Calculated properties

α-quartz SiO2 (space group P3221), Al on Si's site next to S on O's site, charge +2, spin 1/2, about C1 symmetry, nucleus: O with 1 S at 1.58 Å and 1 Si at 1.74 Å, 1.58 Å from the atom with the most spin; r2SCAN on HSE06 geometries; ¹⁷O quadrupolar coupling constant C_Q: -9.75 MHz; net spin within the atom's Voronoi cell: 0.170 electrons
monoclinic HfO2 (space group P21/c), Sr on Hf's site next to a vacancy of O, charge +1, spin 1/2, on the O site with 3 Hf at a mean 2.08 Å, about C1 symmetry, nucleus: O with 3 Hf at 2.05 to 2.19 Å, 2.38 Å from the atom with the most spin; r2SCAN on HSE06 geometries (remark: this charge is never the stable one); ¹⁷O quadrupolar coupling constant C_Q: -3.89 MHz; net spin within the atom's Voronoi cell: 0.252 electrons